DFT results

[r²SCAN] cubic Rb3Bi [Fm-3m], (110) surface, 9.5 Å film: ionization potential = 2.6 eV
[r²SCAN] Co12Nb2P7 [P-6], neutral vacant P site (next to 7 Co and 2 Nb), 42-atom cell, from the pure elements (remark: doubtful: it includes the strain energy of another functional's geometry): formation energy = 3.5 eV
[r²SCAN] Cd4O2TeSe [I-4]: energy of mixing from Cd2OSe and Cd2OTe in the I-42d structure = 6.093 meV/atom
[PBE0] WMoSn2Pt2S12 [C2]: theoretical band gap = 1.1 eV
[r2SCAN+rVV10] AlMn2Si [P4/mmm], (110)-oriented surface, 8.1 Å film: density of states within about 0.2 eV of the Fermi level = 0.560 states/eV per atom, spin polarisation near the Fermi level = -39.39 %, largest spin moment on one atom = 2.888 μB
[HSE06] Zr6AlAs2 [P-62m], (10-10) surface, 19.0 Å film: density of states within about 0.2 eV of the Fermi level = 0.471 states/eV per atom
[HSE06] Hf2PtAl2 [P4/mbm], Ga substituting for Al, 1 in 16: density of states within about 0.4 eV of the Fermi level = 0.254 states/eV per atom
[rVV10] ZnYPS [R-3m]: lowest optical phonon at the zone centre (negative if imaginary) = 40.44 cm⁻¹
[MACE-MPA-0 (machine-learned potential)] ZnPd9Ta2 [P4/mmm], neutral Zn-on-Pd antisite (site 2 of 4), 24-atom cell, from the pure elements: formation energy = 0.8 eV
[HISS+SOC] Pb2Pt [I4/mcm], (100)-oriented surface, 10.5 Å film: work function = 3.9 eV
[r²SCAN] SnCa2S4 [Pbam], (100)-oriented surface, 10.6 Å film: theoretical band gap = 1.0 eV [experiment: bulk SnCa2S4 (orthorhombic): band gap = 2.32 eV]
[HSE06] AgAuCaSr, (110) slab, about 8 Å thick, with Cu for the outermost Ag: work function = 2.6 eV